Calculated properties

β-Ga2O3(001) slab in vacuum (6 cation layers, bulk space group C2/m), indexed on a 12.2 × 3.0 × 5.8 Å cell, 2×1 cell, with 1 H2O taken up on each face per 37 Å² cell | one-shot HSE06 on r²SCAN+rVV10 orbitals and geometries (remark: not checked against measurements) | energy relative to the bulk β (C2/m) phase and free H2O at 0 K 115.8 meV per cation